First-principles data

When the (0001) surface plane of PtAgBi2 in P-3m1, trigonal is calculated with r²SCAN, the work function is 3.9 eV.
When the (10-11) surface plane of Pd6S in P-31c, trigonal is calculated with RPBE, the work function is 4.5 eV.
When the (10-2) surface of Pt5S4 in P21/c is calculated with r²SCAN+rVV10, the work function is 5.4 eV.
We ran r²SCAN on the (130) surface plane of SrPtZn in Cmcm, orthorhombic and found that its work function is 3.0 eV.
We ran r²SCAN on the (132) surface plane of Ca2Zn5Si in Cmcm, orthorhombic and found that its work function is 3.7 eV.
When the (40-1) surface plane of PtIn in C2/m, monoclinic is calculated with r²SCAN, the work function is 4.3 eV.
When the (301) surface plane of VPt8 in I4/mmm, tetragonal is calculated with r²SCAN, the work function is 5.5 eV.
We ran r²SCAN+rVV10 on the (110) surface plane of Ag3BiTe4 in I-42m, tetragonal and found that its work function is 4.8 eV.
We ran r²SCAN on the (10-17) surface of PtB in R-3m and found that its work function is 4.2 eV.
When the (001) surface plane of Mn3RuAl4 in Pmma, orthorhombic is calculated with r²SCAN, the work function is 4.7 eV.
We ran r²SCAN on the (211) surface of Mg2Pt in I4/mcm and found that its work function is 3.9 eV.
We ran r²SCAN on the (100) surface plane of TbAu2Al2 in P4/nmm, tetragonal and found that its work function is 4.3 eV.